C15 YFe2: theory against experiment

### Net moment
| source | value | notes |
|---|---|---|
| experiment | 0.967 μB | saturation moment per atom, cubic, magnetization |
| vdW-DF2 | 1.087 μB/atom | calculated |
| HSE06 hybrid DFT | 1.343 μB/atom | calculated |
| HSE06+D3 | 1.29 μB/atom | calculated |
| DFT (PBEsol) | 0.933 μB/atom | calculated |
| PBE0 | 1.28 μB/atom | calculated |
| RPBE | 1.104 μB/atom | calculated |
| HSEsol | 1.303 μB/atom | calculated |
| DFT-LDA | 0.86 μB/atom | calculated |
| revPBE+D3 | 0.987 μB/atom | calculated |
| BEEF-vdW | 1.183 μB/atom | calculated |
| r2SCAN meta-GGA | 1.233 μB/atom | calculated |
| vdW-DF3-opt2 | 0.963 μB/atom | calculated |
| rVV10 | 0.963 μB/atom | calculated |
| DFT (PBE) | 1.053 μB/atom | calculated |

### Lattice constant a
| source | value | notes |
|---|---|---|
| experiment | 7.372 Å | - |
| experiment | 7.355 Å | MgCu2 type |
| experiment | 7.36 Å | - |
| rev-vdW-DF2 | 7.197 Å | calculated |
| vdW-DF2 | 7.42 Å | calculated |
| r²SCANh | 7.479 Å | calculated |
| PBE+D3 | 7.168 Å | calculated |
| r²SCAN+D3 | 7.316 Å | calculated |
| revTPSS | 7.187 Å | calculated |
| DFT-LDA | 7.017 Å | calculated |
| optB86b-vdW | 7.182 Å | calculated |
| r2SCAN meta-GGA | 7.36 Å | calculated |
| r²SCAN+rVV10 | 7.326 Å | calculated |
| revPBE+D3 | 7.16 Å | calculated |
| DFT (PBEsol) | 7.12 Å | calculated |
| DFT (PBE) | 7.268 Å | calculated |
| PBE0 | 7.527 Å | calculated |